First-principles data

VASP (PBE, rigid bands) gives CN|Ge4|CN at +1% strain with 20×10¹² electrons per cm² a bandgap Stark shift of -37 meV.